First-principles data

PtMo3Se3STe4 (Cm, No. 8) by HSE -> DOS within ~0.4 eV of EF 0.193 states/eV per atom
VWO4 (Pbcn, No. 60) by GGA-PBEsol (remark: not the ground state) -> DOS within ~0.4 eV of EF 0.521 states/eV per atom, degree of spin polarisation around EF -1.53 %, max. atomic spin moment ms 1.104 μB
BiSb2GaTe6 (Cm, No. 8), neutral tellurium vacancy defect (site 4 of 6), 30-atom cell by LDA (remark: doubtful: the average over energy may be far from the value at the Fermi level itself, and can even change the other way) -> DOS within ~0.4 eV of EF 0.313 states/eV per atom
Al3Ca4Si (Pmm2, No. 25), silicon-site gallium, 1 in 4 by HSE -> DOS within ~0.4 eV of EF 0.431 states/eV per atom